{"compound": "Ca4Se3SO12", "space_group": "Pm", "method": "r2SCAN", "remark": "doubtful: it includes the strain energy of another functional's geometry", "energy of mixing from CaSeO3 and CaSO3 in the Pnma structure [meV/atom]": 4.225}